Calculated properties

O₂ interstitial in amorphous Ga-Zn oxide with a cation ratio of Ga:Zn = 5:1 | HISS (remark: a learned potential made the glass; not checked against measurements, and a related check on crystals missed) | site-to-site standard deviation of the effective correlation energy U at void-adjacent sites 0.23 eV